At the r2SCAN+rVV10 level, a (111) SrTiO$_3$/SrZrO$_3$ perovskite SL (period of 1 + 1 cation planes, relaxed to zero stress, P21/c, pseudocubic frame with a ≤ b ≤ c) (remark: not checked against measurements) shows a lattice constant a of 3.993 Å, a lattice constant b of 4.005 Å, a lattice constant c of 4.005 Å, a volume per formula unit of 64.04 Å³, a mean bond angle at the anions that join octahedra of 163.0 degrees and a largest deviation of a cell angle from 90° of 0.2 degrees.
At the r2SCAN+rVV10 level, polar o-HfO$_2$ with 12.5% of the cations replaced by Bi and 3.12% of the O sites left vacant as compensation (zero external stress, single Hf$_{28}$Bi$_4$O$_{62}$ SQS cell, concerted ferroelectric switching by O migration across the cation layers via Pbcm) (remark: not checked against measurements) shows a switching barrier of 176.3 meV per formula unit, an energy of the reversed state relative to the start, with the dopants left in place of 32.7 meV per formula unit and a spontaneous polarization (half the charge switched along c) of 71.8 μC/cm².